Computed values

When ordered Sr₀.₅Ca₀.₅Ag [Amm2, no. 38] is calculated with r2SCAN, the ρλ along the worst axis is 19.5 ×10⁻¹⁶ Ω m².

We ran r2SCAN+U on CrMn₂O₆ [P3̄1m, no. 162] and found that its ρλ along the worst axis is 45.3 ×10⁻¹⁶ Ω m² and its spin polarization of the current is 100 %.

When Au₃MgBa₂Sb₄ [P4̄m2, no. 115] is calculated with r2SCAN+rVV10, the ρλ along the worst axis is 733 ×10⁻¹⁶ Ω m².

We ran r2SCAN on Pt₇Sr₃B₂ [R3̄m, no. 166] and found that its ρλ along the worst axis is 45.8 ×10⁻¹⁶ Ω m².

We ran r2SCAN on TaMo2B4 [Immm] and found that its ρλ along the worst axis is 11.3 ×10⁻¹⁶ Ω m².

We ran r2SCAN on Zr₈Hf₂Sc [P1̄, no. 2] and found that its ρλ along the worst axis is 22.6 ×10⁻¹⁶ Ω m².

When Tm2Pd2Pb [P4/mbm] is calculated with r2SCAN, the ρλ along the worst axis is 18.6 ×10⁻¹⁶ Ω m².

We ran r2SCAN on Ti2CrRh [P4/mmm] and found that its ρλ along the worst axis is 13.8 ×10⁻¹⁶ Ω m² and its spin polarization of the current is -34 %.

When Pt₄Pd₃Fe [I4/mmm, no. 139] is calculated with r2SCAN, the ρλ along the worst axis is 15.4 ×10⁻¹⁶ Ω m² and the spin polarization of the current is 28 %.

When Pt₃PdSb₈ [R3̄, no. 148] is calculated with r2SCAN, the ρλ along the worst axis is 87.5 ×10⁻¹⁶ Ω m².

When AuAs [P4₂/mmc, no. 131] is calculated with r2SCAN, the ρλ along the worst axis is 32.8 ×10⁻¹⁶ Ω m².

We ran r2SCAN on SnPd₆B₂ [C2/m, no. 12] and found that its ρλ along the worst axis is 15.7 ×10⁻¹⁶ Ω m².

We ran r2SCAN on Ni₄LaCaGe₂ [P6̄m2, no. 187] and found that its ρλ along the worst axis is 53.0 ×10⁻¹⁶ Ω m².

We ran r2SCAN on IrMn₄V₅ [P4/mmm, no. 123] and found that its ρλ along the worst axis is 13.6 ×10⁻¹⁶ Ω m² and its spin polarization of the current is -66 %.

When W2MoCr [P4/mmm] is calculated with r2SCAN, the ρλ along the worst axis is 10.1 ×10⁻¹⁶ Ω m² and the spin polarization of the current is -16 %.

We ran r2SCAN on Cu₂PdCa₂ [Immm, no. 71] and found that its ρλ along the worst axis is 18.8 ×10⁻¹⁶ Ω m².

When CoNi2Pt9 [P4/mmm] is calculated with r2SCAN, the ρλ along the worst axis is 7.92 ×10⁻¹⁶ Ω m² and the spin polarization of the current is 16 %.

We ran r2SCAN on Ca5CuAu2 [Pbam] and found that its ρλ along the worst axis is 34.1 ×10⁻¹⁶ Ω m².

When ZrLa₄P₅ [I4, no. 79] is calculated with r2SCAN+rVV10, the ρλ along the worst axis is 38.2 ×10⁻¹⁶ Ω m².

When AlAu₇Ag₄ [P3̄m1, no. 164] is calculated with r2SCAN, the ρλ along the worst axis is 15.2 ×10⁻¹⁶ Ω m².

We ran r2SCAN on Al₃Sc₂ [Fdd2, no. 43] and found that its ρλ along the worst axis is 23.6 ×10⁻¹⁶ Ω m².

We ran r2SCAN on AlRh₂Y₂ [C2/c, no. 15] and found that its ρλ along the worst axis is 45.6 ×10⁻¹⁶ Ω m².

When Zr₄MgSc₅ [P4/mmm, no. 123] is calculated with r2SCAN, the ρλ along the worst axis is 79.1 ×10⁻¹⁶ Ω m².

When Mo2Zn9Al3 [P-3m1] is calculated with r2SCAN, the ρλ along the worst axis is 21.4 ×10⁻¹⁶ Ω m².

When Sr2CaAuN [P4/mmm] is calculated with r2SCAN+rVV10, the ρλ along the worst axis is 24.0 ×10⁻¹⁶ Ω m².

When Ag₃NiLa₄ [Pmm2, no. 25] is calculated with r2SCAN, the ρλ along the worst axis is 26.3 ×10⁻¹⁶ Ω m² and the spin polarization of the current is -13 %.

When Ag₄RhSc₅ [P4/mmm, no. 123] is calculated with r2SCAN, the ρλ along the worst axis is 14.1 ×10⁻¹⁶ Ω m².

When Rh₆MnTi₅ [P2/m, no. 10] is calculated with r2SCAN, the ρλ along the worst axis is 25.1 ×10⁻¹⁶ Ω m².

When Zn₆CuPd₂ [P6/mmm, no. 191] is calculated with r2SCAN, the ρλ along the worst axis is 11.7 ×10⁻¹⁶ Ω m².

We ran r2SCAN on Cu₄Y₃Ge₄ [Immm, no. 71] and found that its ρλ along the worst axis is 46.4 ×10⁻¹⁶ Ω m².

We ran r2SCAN+rVV10 on Ag2SnSe2 [C2/c] and found that its ρλ along the worst axis is 944 ×10⁻¹⁶ Ω m².

We ran r2SCAN on In₅Ag₃La₂ [Cmc2₁, no. 36] and found that its ρλ along the worst axis is 60.3 ×10⁻¹⁶ Ω m².